BCC Mo asymmetric tilt GB (Σ3, GB planes (441)/(225), tilt axis [1$\bar{1}$0]) / RPBE (remark: the same calculation in r2SCAN missed its lab check) / grain boundary energy: 1.677 J/m2
Σ37 (743)[-111] symmetric tilt grain boundary in bcc W / RPBE (remark: the same calculation in r2SCAN missed its lab check; may depend on the cell's size) / grain boundary energy: 1.816 J/m2
Σ89 (994)[1-10] symmetric tilt grain boundary in bcc Ta / RPBE (remark: the same calculation in r2SCAN missed its lab check; may depend on the cell's size) / grain boundary energy: 1.269 J/m2
Σ7 (321)[-111] symmetric tilt grain boundary in rock-salt ZrN / DFT-r2SCAN (remark: not checked against measurements) / grain boundary energy: 2.293 J/m2 / boundary excess volume V$_{xs}$ per unit area: 0.50 Å
(22$\bar{4}$5) twin in WC-type MoP / DFT-PBEsol (remark: not checked against measurements) / grain boundary energy: 1.838 J/m2
Σ3 (22$\bar{1}$)/(001)[1$\bar{1}$0] ATGB in fcc Rh / RPBE (remark: the same calculation in r2SCAN missed its lab check) / grain boundary energy: 1.043 J/m2
fcc Al Σ3 [1$\bar{1}$0] ATGB with (441)/(225) planes / DFT-r2SCAN (remark: this method missed its lab check) / grain boundary energy: 0.287 J/m2 / V$_{xs}$/A: 0.21 Å
Σ5 (310)[001] symmetric tilt grain boundary in CsCl-type RuAl / DFT-r2SCAN (remark: not checked against measurements) / grain boundary energy: 1.424 J/m2 / V$_{xs}$/A: 0.25 Å
Σ33 symmetric tilt boundary with boundary plane (441) and tilt axis [1$\bar{1}$0] in CsCl-structured RhAl / RPBE (remark: not checked against measurements) / grain boundary energy: 1.367 J/m2
the (10-11)[1-210] symmetric tilt grain boundary in hcp Re / DFT-PBEsol (remark: the same calculation in r2SCAN missed its lab check) / grain boundary energy: 0.393 J/m2
Σ25 (710)[001] symmetric tilt grain boundary in fcc Ir / DFT-r2SCAN (remark: this method missed its lab check) / grain boundary energy: 1.893 J/m2 / V$_{xs}$/A: 0.34 Å
Σ3 (111) twin boundary in B20 CoSi / RPBE (remark: not checked against measurements) / grain boundary energy: 1.139 J/m2
the Σ5 (310)[001] symmetric tilt grain boundary in rock-salt TaC / RPBE (remark: not checked against measurements) / grain boundary energy: 1.803 J/m2
Σ99 (771)[1-10] symmetric tilt grain boundary in diamond-cubic C / DFT-PBEsol (remark: not checked against measurements; a lower structure may exist) / grain boundary energy: 2.393 J/m2
the Σ9 (111)/(-1-15)[1-10] asymmetric tilt grain boundary in rock-salt MgO / DFT-r2SCAN (remark: not checked against measurements) / grain boundary energy: 2.408 J/m2 / boundary excess volume V$_{xs}$ per unit area: 1.26 Å
Σ51 (772)[1-10] symmetric tilt grain boundary in bcc Nb / DFT-PBEsol (remark: the same calculation in r2SCAN missed its lab check; may depend on the cell's size) / grain boundary energy: 1.132 J/m2
Σ17 (530)[001] symmetric tilt grain boundary in C11b MoSi2 / RPBE (remark: not checked against measurements) / grain boundary energy: 1.570 J/m2
Σ13 (111) twist grain boundary in fcc Cu / DFT-PBEsol (remark: the same calculation in r2SCAN missed its lab check) / grain boundary energy: 0.427 J/m2
the Σ25 (710)[001] symmetric tilt grain boundary in bcc Fe / DFT-r2SCAN (remark: this method missed its lab check; r2SCAN probably overstates its magnetism) / grain boundary energy: 1.051 J/m2 / boundary excess volume V$_{xs}$ per unit area: 0.23 Å
the Σ5 (210)[001] symmetric tilt grain boundary in L12 Al3Sc / DFT-r2SCAN (remark: not checked against measurements) / grain boundary energy: 0.9 J/m2 / V$_{xs}$/A: 0.41 Å
(31$\bar{4}$1) TB in h.c.p. Ru / DFT-PBEsol (remark: the same calculation in r2SCAN missed its lab check) / grain boundary energy: 2.166 J/m2
asymmetric 75° grain boundary (1 -4 2)/(-1 0 6) in L10 TiAl / DFT-PBEsol (remark: not checked against measurements; sensitive to the k-points) / grain boundary energy: 1.3 J/m2
(10-13)[1-210] symmetric tilt grain boundary in AlB2-type TiB2 / RPBE (remark: not checked against measurements) / grain boundary energy: 2.491 J/m2
the Σ59 (7-13)[11-2] symmetric tilt grain boundary in fluorite CoSi2 / RPBE (remark: not checked against measurements; may include another fault beside the boundary; a lower structure may exist) / grain boundary energy: 0.990 J/m2